Task: estimate the PBE0-D3(BJ) result for the gas-phase reaction Mo(PF3)4 → Mo(PF3)3 + PF3.
Answer: r(Mo-P), leaving ligand, reactant geometry 2.345 angstrom, total Wiberg-Mayer bond index to the leaving ligand 0.75, relaxed force constant of the bond that breaks 152 N/m, Q_Bader(L), L = leaving ligand, reactant geometry -0.12 e and electronic bond dissociation energy without fragment relaxation 180 kJ/mol